First-principles data

Compound	Space group	Functional	Result
MnPt2Au6	No. 12	r2SCAN meta-GGA	Mn 3d contribution to N(EF) in states per eV per Mn atom 0.16; Pt 5d contribution to N(EF) in states per eV per Pt atom 0.33; Au 5d contribution to N(EF) in states per eV per Au atom 0.083
CaYPt10	No. 47	r2SCAN meta-GGA	Ca 3d contribution to N(EF) in states per eV per Ca atom 0.10; Y 4d contribution to N(EF) in states per eV per Y atom 0.20; Pt 5d contribution to N(EF) in states per eV per Pt atom 0.65
BaRh4Ge6	No. 121	r2SCAN meta-GGA	Ba 5d contribution to N(EF) in states per eV per Ba atom 0.17; Rh 4d contribution to N(EF) in states per eV per Rh atom 0.31; Ge 4s contribution to N(EF) in states per eV per Ge atom 0.017; Ge 4p contribution to N(EF) in states per eV per Ge atom 0.21
Hf4BiSbAs2	No. 187	r2SCAN meta-GGA	As 4p contribution to N(EF) in states per eV per As atom 0.020
WPt12Sn3	P4/mmm	r2SCAN meta-GGA	W 5d contribution to N(EF) in states per eV per W atom 1.61; Pt 5d contribution to N(EF) in states per eV per Pt atom 0.29; Sn 5s contribution to N(EF) in states per eV per Sn atom 0.017; Sn 5p contribution to N(EF) in states per eV per Sn atom 0.29
CoRhSn4	No. 15	r2SCAN meta-GGA	Co 3d contribution to N(EF) in states per eV per Co atom 0.50; Rh 4d contribution to N(EF) in states per eV per Rh atom 0.19; Sn 5s contribution to N(EF) in states per eV per Sn atom 0.034; Sn 5p contribution to N(EF) in states per eV per Sn atom 0.21
Y3AuZn8	No. 160	r2SCAN meta-GGA	Y 4d contribution to N(EF) in states per eV per Y atom 0.97; Au 5d contribution to N(EF) in states per eV per Au atom 0.066; Zn 3d contribution to N(EF) in states per eV per Zn atom 0.011
HfVMo	No. 74	r2SCAN meta-GGA	Hf 5d contribution to N(EF) in states per eV per Hf atom 0.89; V 3d contribution to N(EF) in states per eV per V atom 1.48; Mo 4d contribution to N(EF) in states per eV per Mo atom 0.42
La4Bi2O	No. 139	r2SCAN+rVV10	La 5d contribution to N(EF) in states per eV per La atom 0.94; La 4f contribution to N(EF) in states per eV per La atom 0.11; Bi 6s contribution to N(EF) in states per eV per Bi atom 0.004; Bi 6p contribution to N(EF) in states per eV per Bi atom 0.054; O 2p contribution to N(EF) in states per eV per O atom 0.026
La2FeZnN	No. 123	r2SCAN meta-GGA	La 5d contribution to N(EF) in states per eV per La atom 0.48; La 4f contribution to N(EF) in states per eV per La atom 0.070; Fe 3d contribution to N(EF) in states per eV per Fe atom 0.30; Zn 3d contribution to N(EF) in states per eV per Zn atom 0.008; N 2p contribution to N(EF) in states per eV per N atom 0.038
Hf6RuSi2	No. 189	r2SCAN meta-GGA	Hf 5d contribution to N(EF) in states per eV per Hf atom 1.08; Ru 4d contribution to N(EF) in states per eV per Ru atom 0.84; Si 3p contribution to N(EF) in states per eV per Si atom 0.22
CoNi2Pt3	Cmmm	r2SCAN meta-GGA	Co 3d contribution to N(EF) in states per eV per Co atom 0.93; Ni 3d contribution to N(EF) in states per eV per Ni atom 1.37; Pt 5d contribution to N(EF) in states per eV per Pt atom 0.48
Sc2BiP	R-3m	r2SCAN meta-GGA	Sc 3d contribution to N(EF) in states per eV per Sc atom 0.37; Bi 6s contribution to N(EF) in states per eV per Bi atom 0.001; Bi 6p contribution to N(EF) in states per eV per Bi atom 0.26; P 3p contribution to N(EF) in states per eV per P atom 0.052
La3Mg2Ag4	No. 12	r2SCAN meta-GGA	La 5d contribution to N(EF) in states per eV per La atom 1.04; La 4f contribution to N(EF) in states per eV per La atom 0.12; Ag 4d contribution to N(EF) in states per eV per Ag atom 0.036
LaCoIr2Ga4	R-3m	r2SCAN meta-GGA	La 5d contribution to N(EF) in states per eV per La atom 0.75; La 4f contribution to N(EF) in states per eV per La atom 0.099; Co 3d contribution to N(EF) in states per eV per Co atom 0.72; Ir 5d contribution to N(EF) in states per eV per Ir atom 0.45; Ga 4s contribution to N(EF) in states per eV per Ga atom 0.019; Ga 4p contribution to N(EF) in states per eV per Ga atom 0.24
CaScZn10	No. 47	r2SCAN meta-GGA	Ca 3d contribution to N(EF) in states per eV per Ca atom 0.52; Sc 3d contribution to N(EF) in states per eV per Sc atom 1.14; Zn 3d contribution to N(EF) in states per eV per Zn atom 0.008
HfZrSnC	No. 186	r2SCAN meta-GGA	Hf 5d contribution to N(EF) in states per eV per Hf atom 0.50; Zr 4d contribution to N(EF) in states per eV per Zr atom 0.64; Sn 5s contribution to N(EF) in states per eV per Sn atom 0.023; Sn 5p contribution to N(EF) in states per eV per Sn atom 0.23; C 2p contribution to N(EF) in states per eV per C atom 0.064
SrCuBi	No. 194	r2SCAN+rVV10	Sr 4d contribution to N(EF) in states per eV per Sr atom 0.022; Cu 3d contribution to N(EF) in states per eV per Cu atom 0.002; Bi 6s contribution to N(EF) in states per eV per Bi atom 0.001; Bi 6p contribution to N(EF) in states per eV per Bi atom 0.005
Sc4As3Te	No. 194	r2SCAN meta-GGA	Sc 3d contribution to N(EF) in states per eV per Sc atom 0.41; As 4s contribution to N(EF) in states per eV per As atom 0.001; As 4p contribution to N(EF) in states per eV per As atom 0.035; Te 5s contribution to N(EF) in states per eV per Te atom 0.002; Te 5p contribution to N(EF) in states per eV per Te atom 0.026
HfNi12Al3	No. 123	r2SCAN meta-GGA	Hf 5d contribution to N(EF) in states per eV per Hf atom 0.15; Ni 3d contribution to N(EF) in states per eV per Ni atom 0.63; Al 3p contribution to N(EF) in states per eV per Al atom 0.12
Y2SiTe	R-3m	r2SCAN+rVV10	Y 4d contribution to N(EF) in states per eV per Y atom 0.14; Si 3p contribution to N(EF) in states per eV per Si atom 0.13; Te 5s contribution to N(EF) in states per eV per Te atom 0.001; Te 5p contribution to N(EF) in states per eV per Te atom 0.058
Nb2WMo	No. 216	r2SCAN meta-GGA	Nb 4d contribution to N(EF) in states per eV per Nb atom 0.55; W 5d contribution to N(EF) in states per eV per W atom 0.38; Mo 4d contribution to N(EF) in states per eV per Mo atom 0.42
Y6BiAs2Te3	C2/m	r2SCAN+rVV10	Te 5p contribution to N(EF) in states per eV per Te atom 0.067
Ni2Pd2SnSi	P4mm	r2SCAN meta-GGA	Ni 3d contribution to N(EF) in states per eV per Ni atom 0.22; Pd 4d contribution to N(EF) in states per eV per Pd atom 0.084; Sn 5s contribution to N(EF) in states per eV per Sn atom 0.031; Sn 5p contribution to N(EF) in states per eV per Sn atom 0.18; Si 3p contribution to N(EF) in states per eV per Si atom 0.20